First-principles data

* SnPb6GeSe8 (Cm): LDA (remark: doubtful: it includes the strain energy of another functional's geometry) energy of mixing from Pb3GeSe4 and SnPb3Se4 in the C2/m structure -0.075 meV/atom